Computed values

crystal, space group, system, method, remark, result, measured
Ti4TaCo5, P4/mmm, -, PBEsol, -, DOS within ~0.2 eV of E_F 0.981 states/eV per atom; electron spin polarization in an energy window around E_F 15.00 %; largest local magnetic moment (spin contribution) 0.747 μB, -
Au2Cu3In, P-62m, "(10-10)-oriented surface, 12.7-Å-thick slab", optPBE-vdW, "doubtful: the cells may differ in a second way, such as a distortion that only some of them made, so their differences needn't come from the stated change", DOS within ~0.2 eV of E_F 0.310 states/eV per atom, -
Y3Co2Ni, P4/mmm, "(110)-oriented surface, 7.0-Å-thick slab", HSE06, -, DOS within ~0.2 eV of E_F 0.592 states/eV per atom; electron spin polarization in an energy window around E_F -19.48 %; largest local magnetic moment (spin contribution) 1.742 μB, -
Cu3Sn, P6_3/mmc, -, HISS, -, DOS within ~0.2 eV of E_F 0.195 states/eV per atom, -
Ru2Co2NiAl5, Amm2, -, r2SCAN+rVV10, -, DOS within ~0.2 eV of E_F 0.260 states/eV per atom; electron spin polarization in an energy window around E_F 9.46 %; largest local magnetic moment (spin contribution) 0.435 μB, -
SrNi4P2, P4_2/mnm, "(001)-oriented surface, 7.0-Å-thick slab", HSE06, -, DOS within ~0.2 eV of E_F 0.573 states/eV per atom, -
Hf2TaC2N, P3m1, "(11-20)-oriented surface, 4.8-Å-thick slab", optB88-vdW, -, DOS within ~0.2 eV of E_F 0.475 states/eV per atom, -
AgCu3, -, "(110) thin film, ~8 Å thick ({100} of the parent cubic lattice), outermost Ag replaced by In", HSE03, -, DOS within ~0.2 eV of E_F 0.314 states/eV per atom, -
Ca2Pd6As3, P-62m, "(10-10)-oriented surface, 18.9-Å-thick slab", r²SCAN, -, DOS within ~0.2 eV of E_F 0.306 states/eV per atom, -
YCuAs2, I4/mmm, -, GAM, -, DOS within ~0.2 eV of E_F 0.222 states/eV per atom, -
HfPtNiIn, F-43m, "(110)-oriented surface, 4.5-Å-thick slab", HISS+SOC, -, DOS within ~0.2 eV of E_F 0.615 states/eV per atom, -
Mo2Sb3, C2/m, "(100)-oriented surface, 5.9-Å-thick slab", HSE06, -, DOS within ~0.2 eV of E_F 0.287 states/eV per atom, -
SrLa7, Immm, -, PBEsol, -, DOS within ~0.2 eV of E_F 1.559 states/eV per atom, -
FeRh3Al2, P4/mmm, "(101) surface, 5.6 Å film", r²SCAN, -, DOS within ~0.2 eV of E_F 0.368 states/eV per atom; electron spin polarization in an energy window around E_F -22.36 %; largest local magnetic moment (spin contribution) 3.494 μB, -
SrLaAu3, Cmcm, "(001)-oriented surface, 9.1-Å-thick slab", r2SCAN+SOC, -, DOS within ~0.2 eV of E_F 0.638 states/eV per atom, -
YFeSi, P4/nmm, "(100) surface, 6.0 Å film", r²SCAN, -, DOS within ~0.2 eV of E_F 0.663 states/eV per atom; electron spin polarization in an energy window around E_F -1.95 %; largest local magnetic moment (spin contribution) 2.430 μB, -
TaW, Fd-3m, "(311)-oriented surface, 5.8-Å-thick slab", PBEsol, -, DOS within ~0.2 eV of E_F 1.231 states/eV per atom, -
Sc3PdNi2, P4/mmm, "(110)-oriented surface, 6.7-Å-thick slab", WC, -, DOS within ~0.2 eV of E_F 0.713 states/eV per atom, -
Y2BiTe, R-3m, "(11-20)-oriented surface, 10.9-Å-thick slab", AM05, -, DOS within ~0.2 eV of E_F 0.517 states/eV per atom, -
AuAsTe, C2/m, "(100)-oriented surface, 22.9-Å-thick slab", PBEsol, -, DOS within ~0.2 eV of E_F 0.234 states/eV per atom, -
Sc4Pd5Ag, P4/mmm, "(110)-oriented surface, 4.7-Å-thick slab", rev-vdW-DF2, -, DOS within ~0.2 eV of E_F 0.724 states/eV per atom, -
MnNi3, I4/mmm, -, r²SCAN, -, DOS within ~0.2 eV of E_F 0.593 states/eV per atom; electron spin polarization in an energy window around E_F -60.78 %; largest local magnetic moment (spin contribution) 3.615 μB, "MnNi3 (phase not stated): ordered moment = 3.2 μB (for Mn, ordered alloy, approximate, neutron diffraction and magnetization)"
NbV2W3Mo6, Cmmm, "(010) surface, 9.4 Å film", HSE06, -, DOS within ~0.2 eV of E_F 0.665 states/eV per atom, -
Sr2Cu, I4/mcm, "(100)-oriented surface, 11.4-Å-thick slab", r2SCAN+D4+SOC, -, DOS within ~0.2 eV of E_F 0.788 states/eV per atom, -
LaIrAl3, -, "(100) thin film, approx. thickness 9 Å, Ga instead of the outermost Al", rMS-RPBEl, doubtful, DOS within ~0.2 eV of E_F 0.594 states/eV per atom, -
ScPtGaAl, -, "(110) thin film, thickness t ≈ 12 Å (ordered-cell indices), Lu substitution at the outermost Sc sites", rev-vdW-DF2, -, DOS within ~0.2 eV of E_F 0.484 states/eV per atom, -
HfTaC2, P4/nmm, "(110) surface, 9.0 Å film", r²SCAN, -, DOS within ~0.2 eV of E_F 0.204 states/eV per atom, -
NbMo8, I4/mmm, -, PBEsol, -, DOS within ~0.2 eV of E_F 0.537 states/eV per atom; G_VRH 123.4 GPa; E_Hill 321.2 GPa; elastic constant C11 484.1 GPa; elastic constant C12 165.6 GPa; elastic constant C13 160.6 GPa, -
HfNb2Sb, Cmcm, "(001)-oriented surface, 5.3-Å-thick slab", HISS, -, DOS within ~0.2 eV of E_F 0.671 states/eV per atom, -
MnFe3Ni, R3m, -, HSE12s, -, DOS within ~0.2 eV of E_F 0.430 states/eV per atom; electron spin polarization in an energy window around E_F -58.76 %; largest local magnetic moment (spin contribution) 3.703 μB, -
Mn3Au4, I4/mmm, -, AM05, not the ground state, DOS within ~0.2 eV of E_F 0.606 states/eV per atom; electron spin polarization in an energy window around E_F -43.28 %; largest local magnetic moment (spin contribution) 3.896 μB, -
Nb7Mo, I4/mmm, "(100)-oriented surface, 11.5-Å-thick slab", r2SCAN+D3(BJ)-ATM, -, DOS within ~0.2 eV of E_F 1.071 states/eV per atom, -